Computed values

Compound  Symmetry  Method  Mean radius of the first coordination shell around the manganese site [Å]
Al2CLa2Mn2  C2/m, #12  r2SCAN  1.932